Computed values

According to r²SCAN, LaCuGe₂ (Cmcm) has a plasma frequency ω_p of 3.47 eV, a Fermi velocity v_F (rms) of 5.81 ×10⁵ m/s, a λ × ρ_0 of 26.3 ×10⁻¹⁶ Ω m², a minimum plasma frequency of 2.60 eV, a Drude plasma energy (maximum over directions) of 3.93 eV and a product of bulk resistivity and mean free path (ρ_0λ) along the optimal axis of 22.6 ×10⁻¹⁶ Ω m². At the r²SCAN level, ErCuSb₂ (P4/nmm) shows a plasma frequency ω_p of 5.16 eV, a Fermi velocity v_F (rms) of 8.81 ×10⁵ m/s, a λ × ρ_0 of 19.0 ×10⁻¹⁶ Ω m², a minimum plasma frequency of 2.43 eV, a Drude plasma energy (maximum over directions) of 6.08 eV and a product of bulk resistivity and mean free path (ρ_0λ) along the optimal axis of 14.4 ×10⁻¹⁶ Ω m². At the r²SCAN level, Sc₃CoIn₃Sn₂ (P6̄2m) shows a plasma frequency ω_p of 2.54 eV, a Fermi velocity v_F (rms) of 4.13 ×10⁵ m/s, a λ × ρ_0 of 33.0 ×10⁻¹⁶ Ω m², a minimum plasma frequency of 2.14 eV, a Drude plasma energy (maximum over directions) of 2.72 eV and a product of bulk resistivity and mean free path (ρ_0λ) along the optimal axis of 29.6 ×10⁻¹⁶ Ω m². According to r²SCAN, DyTiGe (P4/nmm) has a plasma frequency ω_p of 2.82 eV, a Fermi velocity v_F (rms) of 4.15 ×10⁵ m/s, a λ × ρ_0 of 26.4 ×10⁻¹⁶ Ω m², a minimum plasma frequency of 1.75 eV, a Drude plasma energy (maximum over directions) of 3.23 eV and a product of bulk resistivity and mean free path (ρ_0λ) along the optimal axis of 20.5 ×10⁻¹⁶ Ω m². According to r²SCAN, La₅Ag₄Au (P4/mmm) has a plasma frequency ω_p of 4.79 eV, a Fermi velocity v_F (rms) of 5.78 ×10⁵ m/s, a λ × ρ_0 of 13.0 ×10⁻¹⁶ Ω m², a minimum plasma frequency of 4.42 eV, a Drude plasma energy (maximum over directions) of 4.97 eV and a product of bulk resistivity and mean free path (ρ_0λ) along the optimal axis of 12.1 ×10⁻¹⁶ Ω m². At the r²SCAN level, Ba6Pd2PtAg (R3) shows a plasma frequency ω_p of 2.02 eV, a Fermi velocity v_F (rms) of 3.08 ×10⁵ m/s, a λ × ρ_0 of 41.7 ×10⁻¹⁶ Ω m², a minimum plasma frequency of 1.89 eV, a Drude plasma energy (maximum over directions) of 2.25 eV and a product of bulk resistivity and mean free path (ρ_0λ) along the optimal axis of 36.2 ×10⁻¹⁶ Ω m². According to r²SCAN, Ca₂YIn₂ (Pnma) has a plasma frequency ω_p of 1.97 eV, a Fermi velocity v_F (rms) of 2.86 ×10⁵ m/s, a λ × ρ_0 of 39.0 ×10⁻¹⁶ Ω m², a minimum plasma frequency of 1.50 eV, a Drude plasma energy (maximum over directions) of 2.26 eV and a product of bulk resistivity and mean free path (ρ_0λ) along the optimal axis of 32.4 ×10⁻¹⁶ Ω m². According to r²SCAN, V₆Mo₂Mn (C2/m) has a plasma frequency ω_p of 4.11 eV, a Fermi velocity v_F (rms) of 3.11 ×10⁵ m/s, a λ × ρ_0 of 10.0 ×10⁻¹⁶ Ω m², a minimum plasma frequency of 3.66 eV, a Drude plasma energy (maximum over directions) of 4.62 eV and a product of bulk resistivity and mean free path (ρ_0λ) along the optimal axis of 7.70 ×10⁻¹⁶ Ω m².